Calculated properties

bare W(110) vs. amorphous Si3N4, NH2 and NH densities 4.3 and 4.3 nm⁻², initial uptake of MoCl5 after the inhibitor isopropanol (100 Pa; a layer with a one-molecule gap in each cell wherever it stays), partial pressure of the precursor: 10 Pa by transition-state theory on rev-vdW-DF2//r2SCAN+rVV10 (no better than guessing on published processes) (remark: this method missed its lab check on sticking probabilities; first steps on ideal surfaces, not a film's selectivity; one patch of a glass that a learned potential made; the limits are for a further step that takes 1 s or no time; the slab has a lower form; this approach missed its lab check on selectivity; uptake on Si3N4 is rough; uptake on W(110) is rough) -> lower bound on log10(r_uptake on W(110) / r_uptake on Si3N4) at 550 °C 0.4, upper bound on log10 of the uptake-rate ratio, W(110) to Si3N4, at 550 °C 1.4